First-principles data

With hybrid DFT (HSE06), we obtain for Zn$_5$Pd$_4$Hf (P4/mmm, #123) a calculated bandgap of 0.0 eV.

Calculations on the MoSc$_5$N$_6$ (010) surface (C2/m, #12) (film thickness 9.3 Å) with DFT-PBEsol yield an E$_{surf}$ of 2.7 J/m^2.